| compound | space group | system | functional | remark | computed energy gap [eV] |
|---|---|---|---|---|---|
| AlBN2 | P-4m2 | ε_biax = +1.5% in the (110) plane, all other strains zero | DD-r2SCANH | - | 5.15 |
| MnAu2 | I4/mmm | on the lattice of TiAu2 | GGA-PBEsol | - | 0.00 |
| Au9InSb2 | P-3m1 | - | GGA-PBEsol | - | 0.00 |
| Al3CuPd2 | P4/mmm | - | HSE | - | 0.00 |
| I4MgRb2 | I4/mmm | - | HSE | - | 3.53 |
| Br6PdSe2 | P-1 | under an applied pressure of 4 GPa | evGW@r2SCAN | - | 1.94 |
| Sb3Se2 | I4/mmm | - | HSE | - | 0.00 |
| Mg2CdZnTe4 | Cm | -0.75% uniaxial strain along [010] | HSE | - | 2.30 |
| AgAlMg2 | P63/mmc | - | r²SCAN | - | 0.00 |
| VRu2Si | Fm-3m | - | HSE | not the ground state | 0.00 |
| AlH5K2 | P4/mmm | - | HSE | - | 3.28 |
| As2PbRb2 | Ibam | - | HSE | - | 1.16 |